First-principles data

Crystal, System, Method, Remark, Fragmentation energy at 0 K [eV]
gas-phase dissociation AsMe3⁺ → AsMe2 + CH3⁺, -, ωB97M-V//ωB97X-D3(BJ), not checked against measurements, 4.52
the gas-phase dissociation BCl2(NEtMe)⁺ → BCl2⁺ + NEtMe, -, ωB97M-V//ωB97X-D3(BJ), not checked against measurements, 3.62
gas-phase dissociation Sn(allyl)2⁺ (rearranged) → Sn(allyl) + allyl⁺, -, ωB97M-V//ωB97X-D3(BJ), not checked against measurements, 2.66
gas-phase dissociation Si(nBu)Cl3⁺ → SiCl3 + nBu⁺ (rearranged), -, ωB97M-V//ωB97X-D3(BJ), not checked against measurements, 1.00
removal of one neutral OH fragment from the free Mo(OH)2⁻ ion to leave Mo(OH)⁻, -, ωB97M-V//ωB97X-D3(BJ), not checked against measurements, 4.37
the gas-phase dissociation SnCp2⁻ (rearranged) → SnCp + Cp⁻, -, ωB97M-V//ωB97X-D3(BJ), not checked against measurements, 1.30
breakup of the free negative ion MoO2HCl⁻ into Mo(O)HCl and O⁻ fragments, -, ωB97M-V//ωB97X-D3(BJ), "not checked against measurements; unsure, as CCSD(T) disagrees", 7.15
gas-phase dissociation Pt(CO)2(CNMe)⁻ → Pt(CO)2⁻ + CNMe, CNMe: methyl isocyanide, ωB97M-V//ωB97X-D3(BJ), not checked against measurements, 0.93
the gas-phase dissociation ZnMe2(NHMe2)⁺ → ZnMe2⁺ + HNMe2, -, ωB97M-V//ωB97X-D3(BJ), not checked against measurements, 1.83
the gas-phase dissociation MgH(OH)⁺ (rearranged) → MgH + OH⁺, -, ωB97M-V//ωB97X-D3(BJ), not checked against measurements, 10.43
Cl atom loss from gas-phase AlH2Cl⁻ to give AlH2⁻, -, ωB97M-V//ωB97X-D3(BJ), not checked against measurements, 4.59
GaH(OH)⁺ formation via neutral loss of OH from GaH(OH)2⁺ in the gas phase, -, ωB97M-V//ωB97X-D3(BJ), not checked against measurements, 1.13
removal of one neutral SiCl3 fragment from the free In(SiCl3)Cl2⁻ ion to leave InCl2⁻, -, ωB97M-V//ωB97X-D3(BJ), not checked against measurements, 1.67
the gas-phase dissociation ZnMe(OPh)⁻ → ZnMe⁻ + OPh, -, ωB97M-V//ωB97X-D3(BJ), not checked against measurements, 2.59
the gas-phase dissociation Si3Cl8⁺ → SiCl3SiClSiCl3⁺ (rearranged) + Cl, parent molecule: octachlorotrisilane, ωB97M-V//ωB97X-D3(BJ), not checked against measurements, 2.56
breakup of the free negative ion MoH4⁻ into MoH3 and H⁻ fragments, -, ωB97M-V//ωB97X-D3(BJ), not checked against measurements, 2.97